DFT results

r²SCAN run on Ni15Fe4Mn (space group P4/mmm) finished: unit-cell parameter a = 3.522 Å, c = 17.61 Å, crystal density = 8.808 g/cm3, mean distance to the closest neighbouring atom = 2.476 Å